Calculated properties

At the r2SCAN+rVV10 level, GaMe3 adsorbed on α-cristobalite SiO2(101) with 4.9 Si-CH3 per nm² (coverage 0.61 per nm², intact) shows a minimum nonbonded Ga(ads)···H(surf) distance of 3.07 Å.
At the r2SCAN+rVV10 level, GaMe3 adsorbed on Co(0001), with a full layer of H in fcc hollows (coverage 1.19 per nm², intact) shows a minimum nonbonded Ga(ads)···H(surf) distance of 2.53 Å.